orthorhombic Mg-Sc-Rh-In compound MgScRhIn3 [Pmma] | DFT-PBEsol | near-Fermi-level density of states (DOS, window half-width ≈ 0.4 eV): 0.333 states/eV per atom
trigonal Ba2SeH2 [P-3m1] | DFT-PBEsol | formation energy per atom: -1.13 eV per atom
tetragonal tantalum niobium oxide (Ta2NbO6) [P42/mnm], (101) surface, 8.6 Å thin film | SCAN+rVV10 (remark: doubtful: it includes the strain energy of another functional's geometry) | surface energy γ: 1.95 J/m^2
RhGeTe [Pbca], (100) surface, 9.5 Å film | hybrid DFT (HSE06) | valence band maximum below the vacuum level: 5.14 eV
monoclinic In2Ga4Te5Se [Cm], freestanding sheet, 1-layer slab | HISS | calculated E_gap: 2.38 eV
L12 Ni3Ge [Pm-3m], Co on the Ge site, 1 of 8 replaced | DFT (r2SCAN) | length of lattice vector a: 3.529 Å | doped-site bond distance d_avg, averaged over the 12 nearest neighbours: 2.478 Å | ΔV/V (per-atom volumes): -0.317 %
Hf2NbCN2 [I4mm], (110) surface, 11.2 Å film | optB86b-vdW (remark: doubtful: it includes the strain energy of another functional's geometry) | surface energy γ: 1.86 J/m^2
monoclinic indium gallium aluminum antimonide (In2GaAl3Sb6) [Pm] | hybrid DFT (HSE06) | calculated largest energy gap near the Fermi level: 1.087 eV | calculated HOMO-LUMO gap: 1.087 eV
cubic Mg-Sc-Pd compound Mg2ScPd(110) surface [F-43m], 9.4 Å thin film | r²SCAN+rVV10 | WF: 3.60 eV
tetragonal scandium indium aluminum carbide (Sc2InAlC) [P4/mmm], Cd on the In site, 1 of 6 replaced | hybrid DFT (HSE06) | near-Fermi-level density of states (DOS, window half-width ≈ 0.4 eV): 0.212 states/eV per atom
hexagonal MgSc4C2S(11-20) surface [P-6m2], 8.4 Å thin film | hybrid DFT (HSE06) | WF: 3.13 eV
trigonal Pt3Pd3Ge2Si [P3], neutral Pt-site vacancy, 27-atom cell, chemical potentials of the pure elements | DFT-PBEsol | formation energy: 1.16 eV
Zr3RhGa5 [P-62m], (10-10) surface, 17.2 Å film | HISS | WF: 3.63 eV
tetragonal titanium chromium nitride (Ti4CrN5) [I4/mmm], (110) surface, 8.4 Å thin film | DFT-PBEsol (remark: not the ground state) | near-Fermi-level density of states (DOS, window half-width ≈ 0.2 eV): 0.395 states/eV per atom | spin polarisation near the Fermi level: -12.59 % | maximum local spin moment: 2.505 μB
NiTl2PbO6 [C2] | DFT (r2SCAN) | length of lattice vector a: 10.56 Å | lattice constant b: 5.464 Å | c-axis length: 5.139 Å
monoclinic niobium boride (Nb2B3) [C2/c] | DFT (r2SCAN) | near-Fermi-level density of states (DOS, window half-width ≈ 0.4 eV): 0.275 states/eV per atom